First-principles data

| formula | symmetry | case | functional | remark | result |
|---|---|---|---|---|---|
| trigonal Fe2Co3Ge | P-3m1 | uniaxially strained by -2% along [0001] | GGA-PBEsol | without LO-TO splitting | ω_max(Γ) 290 1/cm |
| CuIn3P2Se2 | P-4m2 | - | GGA-PBEsol | - | elastic stiffness constant C44 35.74 GPa; Poisson's ratio (Voigt–Reuss–Hill average) 0.319; polycrystalline longitudinal sound velocity 4.359 km s⁻¹; polycrystalline shear wave velocity 2.245 km s⁻¹; elastic Debye temperature θD 256.8 K |
| orthorhombic GeTe | Cmc21 | at the lattice parameters of SiTe | SCAN+rVV10 | - | electronic density of states near the Fermi level (within about 0.2 eV) 0.184 states/eV per atom; Fermi-surface average of vF 3.475 10⁵ m/s |
| orthorhombic Pd4Ni | Fmmm | - | r²SCAN | - | electronic density of states near the Fermi level (within about 0.4 eV) 1.150 states/eV per atom; spin polarization P close to the Fermi level -42.38 %; largest on-site spin moment 1.102 Bohr magnetons |
| trigonal Sc3Ni2Pt | P-3m1 | - | PET-OMAD-S (machine-learned potential) | - | polycrystalline shear wave velocity 2.457 km s⁻¹; elastic Debye temperature θD 325.5 K |
| BaSr2O3 | Immm | - | MS0 | - | V/N 19.7 Å³ per atom |
| MnAg2 | P4/nmm | - | GGA-PBEsol | not the ground state | bulk modulus K 120 GPa |
| hexagonal LaScO3 | P63/mmc | - | HSE06 | - | heat of formation -3.60 eV per atom |
| monoclinic Y3SbAsSe | C2 | - | revTPSS | - | electronic density of states near the Fermi level (within about 0.4 eV) 0.301 states/eV per atom |
| Sc3AlN | P63/mmc | - | WC | - | electronic density of states near the Fermi level (within about 0.2 eV) 0.868 states/eV per atom |
| trigonal InGa2Al3Sb6 | P3m1 | - | LDA | without LO-TO splitting | ω_max(Γ) 332 1/cm |
| monoclinic YTlTeS | C2/m | - | LDA | - | theoretical band gap 1.26 eV |
| trigonal HfNb3Mo2N6 | P3m1 | - | r²SCAN | - | room-temperature resistivity 100.7 μΩ·cm |
| tetragonal Cu2GaBTe4 | I-4 | uniaxially strained by -0.5% along [100] | SevenNet-l3i5+D3(BJ) (machine-learned potential) | - | V/N 24.1 Å³ per atom |
| rhombohedral Ba2LaTaSe6 | R-3 | - | HSE06 | without LO-TO splitting | ω_max(Γ) 251 1/cm |
| orthorhombic BaGa2O4 | Ama2 | - | r²SCAN+D4 | - | heat of formation -2.47 eV per atom |